PBEsol+DMFT run on ordered Ta0.5Nb0.5Al2 [F-43m] finished: largest persistent d-electron local moment in the paramagnet = 0.126 μB, largest instantaneous d-electron local moment = 1.749 μB, m*/m_band = 1.046
PBEsol+DMFT run on BaRh2GaAs (barium rhodium gallium arsenide) [I4mm], ε_biax = +0.5% in the (100) plane finished: largest persistent d-electron local moment in the paramagnet = 0.039 μB, largest instantaneous d-electron local moment = 1.174 μB, m*/m_band = 1.067
PBEsol+DMFT run on B2 FeSi finished: largest persistent d-electron local moment in the paramagnet = 0.124 μB, largest instantaneous d-electron local moment = 1.550 μB, m*/m_band = 1.293
PBEsol+DMFT run on VWMoSi6 (vanadium tungsten molybdenum silicide) [Fmm2] finished: largest persistent d-electron local moment in the paramagnet = 0.223 μB, largest instantaneous d-electron local moment = 1.805 μB, m*/m_band = 1.152
PBEsol+DMFT run on Mn2P (manganese phosphide) [P4/nmm] (remark: not the ground state) finished: largest persistent d-electron local moment in the paramagnet = 1.950 μB, largest instantaneous d-electron local moment = 2.641 μB, m*/m_band = 3.950
PBEsol+DMFT run on rhombohedral perovskite LaCuO3, +1.2% strain applied along the [0001] axis finished: largest persistent d-electron local moment in the paramagnet = 0.110 μB, largest instantaneous d-electron local moment = 0.941 μB, m*/m_band = 1.316
PBEsol+DMFT run on La3MoO6 (lanthanum molybdenum oxide) [R-3] (remark: not the ground state) finished: largest persistent d-electron local moment in the paramagnet = 2.791 μB, largest instantaneous d-electron local moment = 2.958 μB
PBEsol+DMFT run on Mn2CuSi (manganese copper silicide) [P4/mmm] finished: largest persistent d-electron local moment in the paramagnet = 2.369 μB, largest instantaneous d-electron local moment = 2.867 μB
PBEsol+DMFT run on W2MoC2Si [Cm] finished: largest persistent d-electron local moment in the paramagnet = 0.014 μB, largest instantaneous d-electron local moment = 1.703 μB, m*/m_band = 1.028
PBEsol+DMFT run on MnGaSn intermetallic [I4mm], in the unit cell of MnAlSn finished: largest persistent d-electron local moment in the paramagnet = 0.992 μB, largest instantaneous d-electron local moment = 2.182 μB, m*/m_band = 2.071
PBEsol+DMFT run on NiRhF6 [R-3], +1.2% biaxial strain in the (0001) plane finished: largest persistent d-electron local moment in the paramagnet = 1.892 μB, largest instantaneous d-electron local moment = 1.921 μB
PBEsol+DMFT run on ScNiSi (scandium nickel silicide) [P-62m] finished: largest persistent d-electron local moment in the paramagnet = 0.033 μB, largest instantaneous d-electron local moment = 0.999 μB, m*/m_band = 1.085
PBEsol+DMFT run on Hf2CrN [P63/mmc] (remark: not the ground state) finished: largest persistent d-electron local moment in the paramagnet = 3.605 μB, largest instantaneous d-electron local moment = 3.853 μB
PBEsol+DMFT run on MnO (manganese oxide) [Cmc21], -3% equibiaxial strain in (001), other strain components zero finished: largest persistent d-electron local moment in the paramagnet = 4.791 μB, largest instantaneous d-electron local moment = 4.812 μB
PBEsol+DMFT run on V2WC2 (vanadium tungsten carbide) [R3m] finished: largest persistent d-electron local moment in the paramagnet = 0.156 μB, largest instantaneous d-electron local moment = 1.748 μB, m*/m_band = 1.139
PBEsol+DMFT run on La2CoSn intermetallic [R3m] finished: largest persistent d-electron local moment in the paramagnet = 0.306 μB, largest instantaneous d-electron local moment = 1.518 μB, m*/m_band = 1.224
PBEsol+DMFT run on Ca2PdNiZn intermetallic [Imm2], external pressure of 5 GPa finished: largest persistent d-electron local moment in the paramagnet = 0.031 μB, largest instantaneous d-electron local moment = 0.846 μB, m*/m_band = 1.060
PBEsol+DMFT run on V2GeN [P63/mmc], in the unit cell of Ti2GeN finished: largest persistent d-electron local moment in the paramagnet = 0.391 μB, largest instantaneous d-electron local moment = 1.893 μB, m*/m_band = 1.438
PBEsol+DMFT run on ZrTiF4 [Pm] finished: largest persistent d-electron local moment in the paramagnet = 0.000 μB, largest instantaneous d-electron local moment = 1.419 μB
PBEsol+DMFT run on ZrTiSnSe6 (zirconium titanium tin selenide) [P3m1], +1.5% strain applied along the [0001] axis finished: largest persistent d-electron local moment in the paramagnet = 0.038 μB, largest instantaneous d-electron local moment = 1.438 μB
PBEsol+DMFT run on TiAl2 intermetallic [P2/m] finished: largest persistent d-electron local moment in the paramagnet = 0.179 μB, largest instantaneous d-electron local moment = 1.648 μB, m*/m_band = 1.178
PBEsol+DMFT run on Ni5Sn [Cmmm] finished: largest persistent d-electron local moment in the paramagnet = 0.198 μB, largest instantaneous d-electron local moment = 1.014 μB, m*/m_band = 1.841
PBEsol+DMFT run on NiTeSe [Pmn21] finished: largest persistent d-electron local moment in the paramagnet = 0.148 μB, largest instantaneous d-electron local moment = 1.038 μB, m*/m_band = 1.333
PBEsol+DMFT run on HfFe5S6 (hafnium iron sulfide) [P-31m] (remark: not the ground state) finished: largest persistent d-electron local moment in the paramagnet = 2.582 μB, largest instantaneous d-electron local moment = 2.778 μB